compound & space group & system & method & remark & result \\
\hline
HfSiO4 & I41/amd & F on O's site next to Si on Hf's site, charge 0, spin 1/2, about C1 symmetry, nucleus: O with 2 Si at 1.66 to 1.74 Å and 1 Hf at 2.35 Å, 1.74 Å from the atom with the most spin & r²SCAN on HSE06 geometries & - & eQV_zz/h at the ¹⁷O nucleus -4.82 MHz; atomic spin population (Voronoi partitioning) 0.051 electrons \\
amorphous In-Ga-Zn-O (In:Ga:Zn = 1:4:1) & - & In atom (bonded to 5 O; to 6 O without the defect; 2.52 Å from the defect) at an O vacancy holding one H (charge +1; as H on metal; the missing O was bonded to 1 In and 2 Ga; nearest metals Ga at 2.1 Å, In at 2.5 Å, Ga at 2.6 Å, Ga at 3.2 Å and Ga at 3.4 Å) & DFT (r2SCAN) & such values missed their lab check, which had only other elements; a learned potential made the glass & ¹¹⁵In C_Q 280 MHz; EFG tensor asymmetry 0.66 \\
(Ca, W) co-doped monoclinic Hf₀.₅Zr₀.₅O₂ (P21/c) with 3.12% Ca and 3.12% W on the cation sites & - & cell and ions relaxed to zero stress, single Hf₁₅Zr₁₅CaWO₆₄ SQS cell & r²SCAN+rVV10 & - & monoclinic angle 99.1 deg; volume per cation site 34.63 Å3 \\
(101) face of alpha-cristobalite SiO₂ carrying 4.9 hydroxyls per square nanometre as single silanols & - & In atom (in C4H10InO3; bonded to O and C, and to 2 O of the surface) of the adsorbed product of the step O-InEt2* + O3 → O-InEt(OOOEt)* (earlier: InEt3 binds at O-H and loses Et as C2H6), surface concentration Γ = 0.61 nm⁻² & r²SCAN on r²SCAN+rVV10 geometries & the product may have lower forms & ground-state partial charge on In from Bader analysis 1.62 e; q_Bader(In) with the core hole (hole charge included) 2.04 e; screening electrons gained by the adsorbate with the core hole (Bader count, which overstates charge transfer) 0.19 \\
β-Si₃N₄(0001) with 6.0 NH₂/nm² and 6.0 NH/nm² & - & band of the N-H stretch of weakly hydrogen-bonded NH bonded to two Si (one mode per cell) at the reacting site after the step N-HfCl3* + N2H4 → N-HfCl2(NHNH2)* + HCl (earlier: HfCl4 binds at N-H and loses Cl as HCl), cell covering 1.5 square nanometres & r²SCAN+rVV10 & such values missed their lab check in r2SCAN+rVV10; the product may have lower forms; rough for a hydrogen-bonded group & anharmonic wavenumber ν̃_anh (Morse approximation) 3263 1/cm \\
rutile TiO₂ & - & technetium dopant on a titanium site, charge +2, spin 1/2, about C2 symmetry, nucleus: Ti with 6 O at 1.87 to 2.04 Å, 3.04 Å from the atom with the most spin, mean of 2 alike & r²SCAN on HSE06 geometries & not checked against measurements & ⁴⁷Ti QCC -15.9 MHz \\
Ru & P6₃/mmc & (0001) cleavage with Hf replacing Ru atoms at the fracture plane, Hf coverage 3.95 atoms nm⁻² or 1 per 4 primitive 1×1 cells, no net cell charge, cleavage through a 2.13 Å interlayer gap & DFT (r2SCAN) & not checked against measurements & relaxed work of separation W_sep (both surfaces combined) 5.31 J/m2 \\
interstitial H near the interface of Hf₀.₅Zr₀.₅O₂/SiO₂ on Si(001) & - & 0.3 Å into the amorphous SiO2 from interface 4, the lower (001) face of Si against SiO2, bonded to 1 O at charge +1, bonded to 1 Si at charge -1, Fermi level at the VBM of Si, against H2 molecules & DFT (r2SCAN) & one site in one model; its depth differs with its charge; not checked against measurements & E_form(q = +1) 0.68 eV \\